According to GGA-PBE, La₄PbSrO₈ (Amm2, orthorhombic) (remark: doubtful: the cell and its end members may not have kept one structure) has a mixing energy relative to SrLa₂O₄ and PbLa₂O₄ in the Cmcm structure of 0.213 meV per atom.